Simulation summary

With rev-vdW-DF2, we obtain for atomic silicon adsorbed on molybdenum (110) with fluorine preadsorbed at 10.7 atoms/nm² (supercell area of 1.12 nm²) (remark: the layer rearranges into a higher form than its reference, and a lower one may exist; the layer has a lower arrangement that the search missed) a shortest Si–Mo bond length between adsorbate and surface of 2.43 Å.
With rev-vdW-DF2, we obtain for the Si-terminated MoSi2(10-11) slab (hexagonal bulk structure) with SiHCl2 adsorbed (remark: some starts fell apart, so it may be short-lived) a shortest Si–Mo bond length between adsorbate and surface of 2.57 Å, a minimum Si-Si bond length between adsorbate and surface of 2.89 Å, a longest intra-adsorbate Cl-Si bond length of 2.15 Å and an intramolecular Si–H bond length of the adsorbed species of 1.52 Å.